DFT results

Compound & Symmetry & Case & Functional & Result \\
\hline
Ba0.5Ca0.5MoO4 & I41/a & random alloy & r2SCAN & average nearest-neighbor distance d(Ba–O) 2.72 Å; average nearest-neighbor distance d(Ca–O) 2.53 Å \\
Sr0.75Ba0.25Cu2O2 & I4_1/amd & substitutionally disordered alloy & r2SCAN & average nearest-neighbor distance d(Ba–O) 2.78 Å; average nearest-neighbor distance d(Sr–O) 2.64 Å \\
ZnCr0.5V1.5O4 & I4_1/a & substitutionally disordered alloy & r²SCAN+U & average nearest-neighbor distance d(V–O) 2.02 Å; average nearest-neighbor distance d(Cr–O) 2.00 Å \\
Hf0.938Nb0.062O2 & P21/c & random alloy & r2SCAN & average nearest-neighbor distance d(Hf–O) 2.14 Å; average nearest-neighbor distance d(Nb–O) 2.13 Å \\
Nb0.5Ti0.5C & Fm-3m & random alloy & r2SCAN & average nearest-neighbor distance d(Nb–C) 2.22 Å; average nearest-neighbor distance d(Ti–C) 2.19 Å \\
Zn0.5Cd0.5Se & P6_3mc & substitutionally disordered alloy & r²SCAN+rVV10 & average nearest-neighbor distance d(Cd–Se) 2.63 Å; average nearest-neighbor distance d(Zn–Se) 2.46 Å \\
MoP0.5C0.5 & P-6m2 & substitutionally disordered alloy & r2SCAN & average nearest-neighbor distance d(Mo–C) 2.28 Å; average nearest-neighbor distance d(Mo–P) 2.39 Å \\
Mg1.238Mn0.762Si & Fm-3m & random alloy & r2SCAN & average nearest-neighbor distance d(Mg–Si) 2.70 Å; average nearest-neighbor distance d(Mn–Si) 2.63 Å \\